Simulation summary

the reaction acac* + NH3* → Hacac* + NH2* on Ru(10-15), Hacac: acetylacetone (enol), acac: acetylacetonate; harmonic transition-state theory on rev-vdW-DF2 (remark: this method missed its lab check on barriers); log10 of the forward rate constant in site⁻¹ s⁻¹ at 200 °C and unit coverages: 3.7; log10 of the forward rate constant in site⁻¹ s⁻¹ at 300 °C and unit coverages: 5.2; log10 of the forward rate constant in site⁻¹ s⁻¹ at 400 °C and unit coverages: 6.2; lg(k_rev/s⁻¹) at 300 °C, site-normalised, unit coverages: 6.5
the reaction CHCHC(C)O* + O* → CCHC(C)O* + OH* on Mo(321); harmonic transition-state theory on rev-vdW-DF2 (remark: this method missed its lab check on barriers); log10 of the forward rate constant in site⁻¹ s⁻¹ at 200 °C and unit coverages: 0.8; log10 of the forward rate constant in site⁻¹ s⁻¹ at 300 °C and unit coverages: 3.0; log10 of the forward rate constant in site⁻¹ s⁻¹ at 400 °C and unit coverages: 4.5; lg(k_rev/s⁻¹) at 300 °C, site-normalised, unit coverages: 6.6